First-principles data

zinc-blende GaP in F-43m, Te on P's site, with the pure elements as reservoirs by r²SCAN with HSE06 band edges (remark: not checked against measurements) -> midgap formation energy 1.01 eV, preferred defect charge q with the electron chemical potential at mid-gap 1 e
C1 N4 Si2 in No. 41, Zr-for-C substitution (Zr$_{C}$), Δμ$_{i}$ = 0 for all elements, relative to the elemental phases by HSE06 (remark: a hybrid suits this metal reservoir poorly; not checked against measurements) -> midgap formation energy 0.03 eV, preferred defect charge q with the electron chemical potential at mid-gap 0.00 e, defect formation energy at the valence band maximum (q = +2) -2.25 eV, defect formation energy at the valence band maximum (q = +1) -1.59 eV, defect formation energy at the valence band maximum (q = 0) 0.03 eV
rock-salt PbS, interstitial K atom (K$_{i}$), Δμ$_{i}$ = 0 for all elements, relative to the elemental phases by rev-vdW-DF2 with HSE06 band edges (remark: a lower state may be missing; not checked against measurements) -> midgap formation energy 1.04 eV, preferred defect charge q with the electron chemical potential at mid-gap 1 e
Mg1 Se4 Zn3 in No. 215, I-for-Se substitution (I$_{Se}$), chemically ordered alloy, elemental reservoirs (Δμ$_{i}$ = 0 for all species) by r²SCAN with HSE06 band edges (remark: not converged with the cell's size; not checked against measurements) -> midgap formation energy 0.74 eV, preferred defect charge q with the electron chemical potential at mid-gap 1 e
MgZnSe2 in P-4m2, Nb on Zn's site, an ordered alloy, with the pure elements as reservoirs by rev-vdW-DF2 with HSE06 band edges (remark: not checked against measurements) -> midgap formation energy 1.96 eV, preferred defect charge q with the electron chemical potential at mid-gap 1 e
Ge1 Si3 in No. 115, interstitial Pt atom (Pt$_{i}$), chemically ordered alloy, elemental reservoirs (Δμ$_{i}$ = 0 for all species) by r²SCAN with HSE06 band edges (remark: a lower state may be missing; not checked against measurements) -> midgap formation energy 1.23 eV, preferred defect charge q with the electron chemical potential at mid-gap 0.00 e
zinc-blende BAs, Er on B's site, with the pure elements as reservoirs by r²SCAN with HSE06 band edges (remark: not converged with the cell's size; the guest's 4f shell is frozen; not checked against measurements) -> midgap formation energy 3.78 eV, preferred defect charge q with the electron chemical potential at mid-gap 0.00 e
orthorhombic Sb$_{2}$Se$_{3}$ in No. 62, Si-for-Se substitution (Si$_{Se}$), 4c Wyckoff site, 3 Sb neighbors at an average of 2.87 Å, chemical potentials referenced to the elemental phases (Δμ$_{i}$ = 0) by rev-vdW-DF2 with HSE06 band edges (remark: not checked against measurements) -> midgap formation energy 1.78 eV, preferred defect charge q with the electron chemical potential at mid-gap 2 e
Al4Sb3As in P-43m, H on Sb's site, an ordered alloy, with the pure elements as reservoirs by HSE06 (remark: not checked against measurements) -> midgap formation energy 2.87 eV, preferred defect charge q with the electron chemical potential at mid-gap 0.00 e, defect formation energy at the valence band maximum (q = +2) 2.19 eV, defect formation energy at the valence band maximum (q = 0) 2.87 eV, defect formation energy at the valence band maximum (q = -2) 5.31 eV
ferroelectric LiNbO3 in R3c, B on Li's site, with the pure elements as reservoirs by HSE06 (remark: not checked against measurements) -> midgap formation energy -0.49 eV
Ge4 S3 Se1 in No. 2, interstitial Si atom (Si$_{i}$), chemically ordered alloy, elemental reservoirs (Δμ$_{i}$ = 0 for all species) by r²SCAN+rVV10 with HSE06 band edges (remark: a lower state may be missing; not checked against measurements) -> midgap formation energy 2.05 eV, preferred defect charge q with the electron chemical potential at mid-gap -2 e
Al8 As7 Sb1 in No. 216, interstitial Ti atom (Ti$_{i}$), chemically ordered alloy, elemental reservoirs (Δμ$_{i}$ = 0 for all species) by rev-vdW-DF2 with HSE06 band edges (remark: a lower state may be missing; not checked against measurements) -> midgap formation energy 1.40 eV, preferred defect charge q with the electron chemical potential at mid-gap 1 e
tellurantimony (Sb$_{2}$Te$_{3}$), Sr-for-Sb substitution (Sr$_{Sb}$), Δμ$_{i}$ = 0 for all elements, relative to the elemental phases by r²SCAN+rVV10 with HSE06 band edges (remark: an unsure finite-size correction; not checked against measurements) -> midgap formation energy -3.30 eV, preferred defect charge q with the electron chemical potential at mid-gap -1 e
zircon (ZrSiO$_{4}$), Ta-for-Zr substitution (Ta$_{Zr}$), Δμ$_{i}$ = 0 for all elements, relative to the elemental phases by HSE06 (remark: a hybrid suits this metal reservoir poorly; not checked against measurements) -> midgap formation energy 2.23 eV, preferred defect charge q with the electron chemical potential at mid-gap 1 e, defect formation energy at the valence band maximum (q = +1) -1.00 eV, defect formation energy at the valence band maximum (q = 0) 3.73 eV, defect formation energy at the valence band maximum (q = -1) 10.03 eV
Bi3 Sb1 Te6 in No. 166, N-for-Te substitution (N$_{Te}$), chemically ordered alloy, 6c lattice site, 3-fold coordinated by Bi at an average of 3.07 Å, atoms exchanged with the pure elemental phases by rev-vdW-DF2 with HSE06 band edges (remark: a lower state may be missing; not checked against measurements) -> midgap formation energy 2.43 eV, preferred defect charge q with the electron chemical potential at mid-gap -1 e
S3 Se1 Zn4 in No. 215, Er-for-Zn substitution (Er$_{Zn}$), chemically ordered alloy, elemental reservoirs (Δμ$_{i}$ = 0 for all species) by HSE06 (remark: the guest's 4f shell is frozen; not checked against measurements) -> midgap formation energy -1.71 eV, preferred defect charge q with the electron chemical potential at mid-gap 1 e, defect formation energy at the valence band maximum (q = +1) -3.23 eV
Al1 Ga3 P4 in No. 215, interstitial Na atom (Na$_{i}$), chemically ordered alloy, elemental reservoirs (Δμ$_{i}$ = 0 for all species) by rev-vdW-DF2 with HSE06 band edges (remark: a lower state may be missing; not checked against measurements) -> midgap formation energy 1.35 eV, preferred defect charge q with the electron chemical potential at mid-gap 1 e
alpha-Si$_{3}$N$_{4}$, C-for-Si substitution (C$_{Si}$), 6c Wyckoff site, 4 N neighbors at an average of 1.74 Å, chemical potentials referenced to the elemental phases (Δμ$_{i}$ = 0) by HSE06 (remark: not checked against measurements) -> midgap formation energy 5.70 eV, preferred defect charge q with the electron chemical potential at mid-gap 0.00 e, defect formation energy at the valence band maximum (q = +1) 5.41 eV, defect formation energy at the valence band maximum (q = 0) 5.70 eV, defect formation energy at the valence band maximum (q = -1) 10.14 eV, defect formation energy at the valence band maximum (q = -2) 14.89 eV
α-quartz GeO2 in P3121, Cd on Ge's site, with the pure elements as reservoirs by r²SCAN with HSE06 band edges + a polaron self-interaction correction (remark: not converged with the cell's size; not checked against measurements) -> midgap formation energy 5.89 eV, preferred defect charge q with the electron chemical potential at mid-gap -1 e
Mg1 O2 Zn1 in No. 26, Au-for-Mg substitution (Au$_{Mg}$), chemically ordered alloy, elemental reservoirs (Δμ$_{i}$ = 0 for all species) by r²SCAN with HSE06 band edges (remark: not checked against measurements) -> midgap formation energy 7.55 eV, preferred defect charge q with the electron chemical potential at mid-gap 0.00 e
rhombohedral Bi2Te3 in R-3m, Ir on Bi's site, with the pure elements as reservoirs by HSE06 (remark: a hybrid suits this metal reservoir poorly; not checked against measurements) -> midgap formation energy 0.36 eV, preferred defect charge q with the electron chemical potential at mid-gap 0.00 e, defect formation energy at the valence band maximum (q = 0) 0.36 eV
Al1 Sb1 in No. 216, interstitial Li atom (Li$_{i}$), Δμ$_{i}$ = 0 for all elements, relative to the elemental phases by r²SCAN+rVV10 with HSE06 band edges (remark: a lower state may be missing; not checked against measurements) -> midgap formation energy -0.34 eV, preferred defect charge q with the electron chemical potential at mid-gap 1 e
Al1 In1 P2 in No. 115, interstitial W atom (W$_{i}$), Δμ$_{i}$ = 0 for all elements, relative to the elemental phases by rev-vdW-DF2 with HSE06 band edges (remark: a lower state may be missing; not checked against measurements) -> midgap formation energy 4.71 eV, preferred defect charge q with the electron chemical potential at mid-gap 0.00 e
luzonite Ga3AlAs4 in P-43m, Er on Al's site, an ordered alloy, with the pure elements as reservoirs by HSE06 (remark: the guest's 4f shell is frozen; not checked against measurements) -> midgap formation energy 0.04 eV, preferred defect charge q with the electron chemical potential at mid-gap 0.00 e, defect formation energy at the valence band maximum (q = 0) 0.04 eV